r2SCAN on HSE06 geometries run on α-quartz silica, interstitial Na atom complexed with Hf replacing Si, charge 0, spin 1/2, about C1 symmetry, nucleus: Na with 6 O at 2.12 to 2.47 Å, part of the defect, 3.2 Å from the atom with the most spin (remark: this charge is never the stable one) finished: ²³Na nuclear quadrupole coupling constant = -5.26 MHz, integrated spin magnetization in the atom's Voronoi volume = 0.007 electrons
RPBE on r2SCAN+rVV10 geometries run on isolated Sr atom on substrate-free 1T-SnS2 single layer with a cross-layer S vacancy pair on nearest-neighbour top and bottom sites (remark: the same calculation in r2SCAN+rVV10 missed its lab check; a lower state that displaces an atom of the sheet isn't counted) finished: depth of the deepest binding site below the free-atom energy (positive if bound) = 3.83 eV, energy relative to an adatom on the pristine sheet at its deepest site = -0.51 eV
G0W0@ωB97X-D3(BJ)//ωB97X-D3(BJ) run on gaseous Si(NEt2)2, name: bis(diethylamido)silicon finished: binding energy of the occupied level numbered 7 from the HOMO, degenerate sets counted once = 12.8 eV, binding energy of the occupied level numbered 8 from the HOMO, degenerate sets counted once = 13.0 eV, binding energy of the occupied level numbered 9 from the HOMO, degenerate sets counted once = 13.1 eV, binding energy of the occupied level numbered 10 from the HOMO, degenerate sets counted once = 13.5 eV, binding energy of the occupied level numbered 11 from the HOMO, degenerate sets counted once = 13.9 eV, binding energy of the occupied level numbered 12 from the HOMO, degenerate sets counted once = 14.2 eV
r2SCAN with half a core hole run on a-InGaZnO4 (cooling rate 270 K/ps), O atom (neighbours Ga at 1.87 Å (which has 5 O), Zn at 1.90 Å (4 O), In at 2.05 Å (6 O)), no defects, quench no. 5, restructured to lower energy, spectral broadening 1 eV, energy calibration based on the experimental peak position of ZnO (remark: not checked against measurements; a learned potential made the glass) finished: X-ray absorption cross-section σ at O K-edge peak 1 of 3 = 1.12 Mb, O K-edge XAS intensity at the top of peak 2 of 3 (as a cross section) = 0.94 Mb, oxygen K-edge X-ray absorption cross section at peak 3 of 3 = 0.87 Mb
rev-vdW-DF2//r2SCAN+rVV10 run on hydroxylated monoclinic ZrO2(001) with 7.5×10¹⁴ cm⁻² bridging OH groups, reaction O-H* + AlEt3 → O-AlEt2* + C2H6 (first ligand exchange), surface supercell of 1.07 nm² (remark: r2SCAN+rVV10 missed its lab check on barriers; the path ends above the lowest product, and the step's own rise may be far lower) finished: overall reaction barrier, maximum energy rise from any state to a subsequent state, including product desorption = 0.28 eV
BEEF-vdW on rev-vdW-DF2 geometries run on bare (1-102)-oriented α-Al2O3 substrate, ordered monolayer of the alcohol C12H26O (R-OH → RO* + H*, R = dodecyl, H* on a surface anion), molecules packed at 4.11 per nm², 1 to a cell (remark: this kind of calculation missed its lab check; such changes were mostly too negative) finished: Φ_coated − Φ_uncoated (step in E_vac at zero band bending) = -0.41 eV
RPBE on r2SCAN geometries run on purple plague (space group Fm-3m), Cr replacing Al (remark: not checked against measurements) finished: solution energy of Cr relative to bulk Cr and bulk Al = 1.38 eV
r2SCAN molecular dynamics run on initially clean Ru(0001) with 11.9 O atoms added per nm², recoil ejection of O from the surface, outermost O atom with 3 O-Ru bonds to the surface, 5.392 eV recoil along the outward surface normal, 0.76 nm² cell, 0 K, single trajectory finished: largest force drawing O back toward the surface = 5.09 eV/Å, outward z-displacement of O at max. force = 0.62 Å, ejection angle from the surface normal as the O clears the surface = 3 °, lateral translational energy of O upon detachment from the surface = 0.00 eV, slab kinetic energy as the O atom clears the surface = 0.13 eV, maximum atomic displacement in the slab as the O atom clears the surface = 0.16 Å
r2SCAN meta-GGA run on ruthenium monosilicide (space group Pm-3m), Cd replacing Si finished: Cd Bader charge = 0.43 e, magnetic moment on the Cd atom = 0 Bohr magnetons, relaxation volume ΔV_rel = 6.3 Å³, shortest Cd-Ru interatomic distance = 2.64 Å, shortest Cd-Si interatomic distance = 2.92 Å
rev-vdW-DF2//r2SCAN+rVV10 run on fluorinated (110) surface of rutile SnO2 bearing 9.3 F atoms per nm², reaction SnBr* + 3 F* → Sn vacancy + SnF3Br(g) at a top Sn atom (originally bonded to 5 O and 1 F), cell area 1.29 nm² (remark: not checked against measurements; sensitive to the slab's thickness) finished: energy change on desorption of the etch product = 4.48 eV
harmonic transition-state theory on rev-vdW-DF2 run on reaction of adsorbed RhCl3 with adsorbed Si to give adsorbed RhCl2 and adsorbed SiCl on Rh(111) pre-covered with 9.9 Si atoms per nm², A = 1.01 nm² (remark: this method missed its lab check on clean surfaces' barriers; a bond is so stretched that an adsorbate may be little more than its pieces; it may split as it lands; may be too fast, as any rise to the separated fragments isn't counted) finished: log10 of the forward rate constant in site⁻¹ s⁻¹ at 200 °C and unit coverages = 6.6, log10 of the forward rate constant in site⁻¹ s⁻¹ at 300 °C and unit coverages = 7.6, log10 of the forward rate constant in site⁻¹ s⁻¹ at 400 °C and unit coverages = 8.3
optB88-vdW//rev-vdW-DF2 run on the reaction Ni(tmeda)Cl* → Ni(tmeda)* + Cl* on Al-terminated NiAl(100), tmeda: tetramethylethylenediamine (remark: this method puts whole depositions too far uphill) finished: ΔrE for separately adsorbed species = -0.11 eV